| crystal | symmetry | theory | remark | formation energy [eV atom⁻¹] |
|---|---|---|---|---|
| CoPdGe2Si2 | R-3m, No. 166 | LDA | doubtful: it includes the strain energy of another functional's geometry | -0.3 |